- Sn₃Si₄C₅ [P3m1]: DFT-PBEsol formation energy 0.84 eV/atom
- WMo2S2Se2Te2 [P3m1], P3m1 order with 8% unlike pairs: rVV10 formation energy -0.49 eV/atom
- C6H6IN [P21/m]: DFT (LDA) (remark: doubtful: it includes the strain energy of another functional's geometry) formation energy -0.06 eV/atom
- ordered Ta₀.₅Nb₀.₅Co₂ [P-3m1]: PET-OMat-S (machine-learned potential) formation energy -0.18 eV/atom
- Zn₂Nb [I4/mmm]: MS-PBEl formation energy -0.12 eV/atom
- Co7Pd [P-6m2]: MACE-MPA-0 (machine-learned potential) formation energy 0.05 eV/atom
- BaMnSb [P4/nmm]: MS2 (remark: not the ground state; doubtful: it includes the strain energy of another functional's geometry) formation energy -0.47 eV/atom
- Bi₂Au₄Ca [R-3m]: PET-MAD-S 1.6 (machine-learned potential) formation energy -0.20 eV/atom
- ordered Mo₀.₅W₀.₅RuNi₂Si₅ [C2]: OFR2 (remark: doubtful: it includes the strain energy of another functional's geometry) formation energy -0.26 eV/atom
- Al₂NiB₂ [P4/mbm]: DFT-HSE06 formation energy -0.19 eV/atom
- GaMo₃C₂ [P6₃/mmc]: DFT-PBEsol formation energy -0.10 eV/atom
- BaRuSbO6 [P312]: DFT-PBEsol formation energy -1.75 eV/atom